Calculated properties

| compound | symmetry | functional | result |
|---|---|---|---|
| LaBiS₃ | P2₁/m, #11 | HSE | computed minimum direct band gap 1.97 eV; computed energy gap including spin-orbit interaction 1.43 eV; computed spin-orbit-corrected direct band-gap energy 1.50 eV |
| CoV₅(PO₄)₆ | P1, #1 | HSE | computed minimum direct band gap 0.70 eV |
| GaPuCl₅ | C2/c, #15 | HSE | computed minimum direct band gap 0.87 eV |
| CsBC₃BrF₉ | P2₁3, #198 | HSE | computed minimum direct band gap 7.64 eV; computed energy gap including spin-orbit interaction 7.47 eV; computed spin-orbit-corrected direct band-gap energy 7.51 eV |